{"compound": "Ta3Mo2Ir", "space_group": "P4/mmm", "method": "r²SCAN", "mean Bader charge (Ta) [e]": 0.89, "mean Bader charge (Mo) [e]": -0.55, "mean Bader charge (Ir) [e]": -1.57}
{"compound": "monoclinic Zr₂Ni₆Zn", "space_group": "No. 12", "method": "r²SCAN", "mean Bader charge (Zr) [e]": 1.59, "mean Bader charge (Ni) [e]": -0.52, "mean Bader charge (Zn) [e]": -0.09}
{"compound": "tetragonal CoRh₄ZnGa₂", "space_group": "No. 123", "method": "r²SCAN", "mean Bader charge (Co) [e]": 0.52, "mean Bader charge (Rh) [e]": -0.57, "mean Bader charge (Zn) [e]": 0.51, "mean Bader charge (Ga) [e]": 0.62}
{"compound": "tetragonal Zr₃S", "space_group": "No. 82", "method": "r²SCAN", "mean Bader charge (Zr) [e]": 0.57, "mean Bader charge (S) [e]": -1.71}
{"compound": "orthorhombic Cr₂CoRh", "space_group": "No. 47", "method": "r²SCAN", "mean Bader charge (Cr) [e]": 0.67, "mean Bader charge (Co) [e]": -0.39, "mean Bader charge (Rh) [e]": -0.94}
{"compound": "orthorhombic La₅CoGe₂", "space_group": "No. 55", "method": "r²SCAN", "mean Bader charge (La) [e]": 1.10, "mean Bader charge (Co) [e]": -1.72, "mean Bader charge (Ge) [e]": -1.89}
{"compound": "triclinic Tl₂GaTiCl₆", "space_group": "No. 2", "method": "r2SCAN+U+rVV10", "mean Bader charge (Tl) [e]": 0.78, "mean Bader charge (Ga) [e]": 0.78, "mean Bader charge (Ti) [e]": 1.91, "mean Bader charge (Cl) [e]": -0.71}
{"compound": "trigonal Cs₃TlCd₂Br₈", "space_group": "No. 164", "method": "r2SCAN+rVV10", "mean Bader charge (Cs) [e]": 0.88, "mean Bader charge (Tl) [e]": 0.66, "mean Bader charge (Cd) [e]": 1.01, "mean Bader charge (Br) [e]": -0.66}
{"compound": "orthorhombic Tl₂AlF₅", "space_group": "No. 63", "method": "r²SCAN", "mean Bader charge (Tl) [e]": 0.89, "mean Bader charge (Al) [e]": 2.64, "mean Bader charge (F) [e]": -0.88}
{"compound": "monoclinic Ag₃ReBr₆Cl₂", "space_group": "No. 12", "method": "r2SCAN+rVV10", "mean Bader charge (Ag) [e]": 0.64, "mean Bader charge (Re) [e]": 1.50, "mean Bader charge (Br) [e]": -0.40, "mean Bader charge (Cl) [e]": -0.51}
{"compound": "tetragonal BaZrAs", "space_group": "No. 129", "method": "r2SCAN+rVV10", "mean Bader charge (Ba) [e]": 1.00, "mean Bader charge (Zr) [e]": 0.91, "mean Bader charge (As) [e]": -1.91}
{"compound": "rhombohedral Ta₂V₁₁", "space_group": "No. 166", "method": "r²SCAN", "mean Bader charge (Ta) [e]": 0.23, "mean Bader charge (V) [e]": -0.04}
{"compound": "orthorhombic NbCr₂P", "space_group": "No. 63", "method": "r²SCAN", "mean Bader charge (Nb) [e]": 0.88, "mean Bader charge (Cr) [e]": 0.39, "mean Bader charge (P) [e]": -1.66}
{"compound": "tetragonal Y₂MgPt₄Ga₃", "space_group": "No. 115", "method": "r²SCAN", "mean Bader charge (Y) [e]": 1.84, "mean Bader charge (Mg) [e]": 1.58, "mean Bader charge (Pt) [e]": -1.53, "mean Bader charge (Ga) [e]": 0.28}
{"compound": "monoclinic LiGaCl₄", "space_group": "No. 14", "method": "r²SCAN", "mean Bader charge (Li) [e]": 0.92, "mean Bader charge (Ga) [e]": 1.65, "mean Bader charge (Cl) [e]": -0.64}
{"compound": "tetragonal Pd₅AuAs", "space_group": "No. 123", "method": "r²SCAN", "mean Bader charge (Pd) [e]": -0.01, "mean Bader charge (Au) [e]": -0.22, "mean Bader charge (As) [e]": 0.29}
{"compound": "orthorhombic La₃MgCu₃", "space_group": "No. 63", "method": "r²SCAN", "mean Bader charge (La) [e]": 1.05, "mean Bader charge (Mg) [e]": 0.88, "mean Bader charge (Cu) [e]": -1.35}
{"compound": "orthorhombic ZrVMo₁₄", "space_group": "No. 65", "method": "r²SCAN", "mean Bader charge (Zr) [e]": 1.15, "mean Bader charge (V) [e]": 0.70, "mean Bader charge (Mo) [e]": -0.13}
{"compound": "tetragonal Rh₂CuAl₃", "space_group": "No. 123", "method": "r²SCAN", "mean Bader charge (Rh) [e]": -2.23, "mean Bader charge (Cu) [e]": -1.34, "mean Bader charge (Al) [e]": 1.93}
{"compound": "orthorhombic Cs₃KH₄", "space_group": "No. 65", "method": "r2SCAN+rVV10", "mean Bader charge (Cs) [e]": 0.75, "mean Bader charge (K) [e]": 0.80, "mean Bader charge (H) [e]": -0.77}
{"compound": "monoclinic Ba₃LaAl₂O₈", "space_group": "No. 13", "method": "r²SCAN", "mean Bader charge (Ba) [e]": 1.58, "mean Bader charge (La) [e]": 2.11, "mean Bader charge (Al) [e]": 2.54, "mean Bader charge (O) [e]": -1.49}
{"compound": "hexagonal IrCuGa", "space_group": "No. 187", "method": "r²SCAN", "mean Bader charge (Ir) [e]": -0.73, "mean Bader charge (Cu) [e]": 0.12, "mean Bader charge (Ga) [e]": 0.60}
{"compound": "tetragonal Rb₂NbCl₅F", "space_group": "No. 107", "method": "r2SCAN+rVV10", "mean Bader charge (Rb) [e]": 0.88, "mean Bader charge (Nb) [e]": 2.31, "mean Bader charge (Cl) [e]": -0.68, "mean Bader charge (F) [e]": -0.68}
{"compound": "SrSmCuS3", "space_group": "Pnma", "method": "r²SCAN", "mean Bader charge (Sr) [e]": 1.56, "mean Bader charge (Sm) [e]": 1.92, "mean Bader charge (Cu) [e]": 0.39, "mean Bader charge (S) [e]": -1.29}